Calculated properties

formula	space group	case	method	result
ruthenium monosilicide	Pm-3m, no. 221	Ca<sub>Si</sub> center	r2SCAN	Bader charge of Ca 1.11 e; magnetic moment of Ca 0 μB; relaxation volume 7.8 Å³; shortest Ca-Ru distance 2.65 Å; shortest Ca-Si distance 2.92 Å
one Ca atom on substrate-free graphene with a V<sub>6</sub> hole (one C6 ring removed) and one F attached to each of its 6 rim atoms	-	adsorbed state, relaxed	r2SCAN+rVV10	Bader charge of Ca 1.69 e; shortest Ca-F distance 2.13 Å